{"compound": "PbHfO3", "space_group": "Amm2", "method": "r2SCAN+rVV10", "ρ_calc [g/cm³]": 10.15, "E_hull (compound itself excluded from the hull) [meV per atom]": 19, "E_coh [eV/atom]": 6.48}
{"compound": "AlSbO4", "space_group": "Cmmm", "method": "r2SCAN+rVV10", "ρ_calc [g/cm³]": 5.80, "E_hull (compound itself excluded from the hull) [meV per atom]": 7, "E_coh [eV/atom]": 5.34}
{"compound": "Zn₂P₂S₆", "space_group": "C2/m", "method": "r2SCAN+rVV10", "ρ_calc [g/cm³]": 3.23, "E_hull (compound itself excluded from the hull) [meV per atom]": -3, "E_coh [eV/atom]": 3.42, "measured": "density = 3.207 g/cm³ (monoclinic, calculated from lattice parameters, X-ray)"}
{"compound": "ZrSnF₆", "space_group": "P2/c", "method": "r2SCAN", "ρ_calc [g/cm³]": 4.83, "E_hull (compound itself excluded from the hull) [meV per atom]": -7, "E_coh [eV/atom]": 5.19, "measured": "ZrSnF6 (phase not stated): density = 4.21 g/cm³ (298 K)"}
{"compound": "CaIn₂Te₄", "space_group": "R-3m", "system": "nonmagnetic calculation", "method": "r2SCAN+rVV10", "ρ_calc [g/cm³]": 5.81, "E_coh [eV/atom]": 3.26}
{"compound": "CH₃ON₅", "space_group": "Cc", "method": "r2SCAN+rVV10", "ρ_calc [g/cm³]": 1.81, "E_hull (compound itself excluded from the hull) [meV per atom]": 417, "E_coh [eV/atom]": 4.15}
{"compound": "dolomite-type MgSn(BO₃)₂", "method": "r2SCAN+rVV10", "ρ_calc [g/cm³]": 4.56, "E_hull (compound itself excluded from the hull) [meV per atom]": -30, "E_coh [eV/atom]": 6.07}
{"compound": "ScHfRh₂", "space_group": "Fm-3m", "method": "r2SCAN", "ρ_calc [g/cm³]": 10.54, "E_coh [eV/atom]": 6.31, "density of states at the Fermi level [per eV per atom]": 0.782}
{"compound": "Cs2S2O6", "space_group": "P63mc", "method": "r2SCAN+rVV10", "ρ_calc [g/cm³]": 3.68, "E_hull (compound itself excluded from the hull) [meV per atom]": 20, "E_coh [eV/atom]": 4.29, "measured": "Cs2S2O6 (hexagonal K1_2, P6322): density = 3.49 g/cm³"}
{"compound": "CsMn₄Cl₉", "space_group": "I4₁/a", "method": "r2SCAN+U+rVV10", "ρ_calc [g/cm³]": 3.23, "E_hull (compound itself excluded from the hull) [meV per atom]": -1, "measured": "density = 3.22 g/cm³ (X-ray density)"}
{"compound": "TlZnScS₃", "space_group": "Cmcm", "method": "r2SCAN+rVV10", "ρ_calc [g/cm³]": 5.15, "E_coh [eV/atom]": 4.26}
{"compound": "1T-Ta2CS2", "space_group": "P-3m1", "method": "r2SCAN", "ρ_calc [g/cm³]": 8.75, "E_coh [eV/atom]": 6.95, "density of states at the Fermi level [per eV per atom]": 0.268}
{"compound": "HfZrC2", "space_group": "P4/mmm", "method": "r2SCAN", "ρ_calc [g/cm³]": 9.54, "E_hull (compound itself excluded from the hull) [meV per atom]": 5, "E_coh [eV/atom]": 7.86, "density of states at the Fermi level [per eV per atom]": 0.12}
{"compound": "BaNiO₂", "space_group": "Cmcm", "method": "r2SCAN", "ρ_calc [g/cm³]": 6.04, "E_hull (compound itself excluded from the hull) [meV per atom]": -80, "E_coh [eV/atom]": 5.16}
{"compound": "Cs2NiO2", "space_group": "I4/mmm", "method": "r2SCAN+U+rVV10", "ρ_calc [g/cm³]": 4.65, "E_hull (compound itself excluded from the hull) [meV per atom]": -6}
{"compound": "SrY", "space_group": "P-3m1", "method": "r2SCAN", "ρ_calc [g/cm³]": 3.48, "E_hull (compound itself excluded from the hull) [meV per atom]": 129, "E_coh [eV/atom]": 2.83, "density of states at the Fermi level [per eV per atom]": 0.80}